First-principles data

r2SCAN predicts that Ca2 Mg1 O1 Y1 [No. 123] has a nearest-neighbour Y–O distance of 2.31 angstrom, a nearest-neighbour Ca–O distance of 2.55 angstrom and a nearest-neighbour Ca–Mg distance of 3.45 angstrom.